When Ta2CrIr in P4/mmm (under biaxial strain of -1.2% in the (001) plane) is calculated with PET-OMAD-S (machine-learned potential), the strain energy per atom is 3.975 meV per atom and the average in-plane stress (σxx + σyy)/2 (tensile > 0) is -3.227 GPa.